DFT results

[GGA-PBE] ThCr2Si2-type Rh2BaAs2: density of states within about 0.2 eV of the Fermi level = 0.639 states/eV per atom
[revPBE] Sb4SeTe5 [#12], (010) face, d_slab = 4.2 Å (remark: doubtful: it includes the strain energy of another functional's geometry): surface energy = 0.14 J/m2
[DFT-LDA] AlGa4YN6 [#156], C atom occupying a N lattice site (site 6 of 6), C doping level: 16.7% (remark: doubtful): net spin moment of the cell = 0.127 μB, largest spin moment on one atom = 0.049 μB
[MACE-MPA-0 (machine-learned potential)] AlGa2N2Sb [#8]: energy of formation = -0.33 eV/atom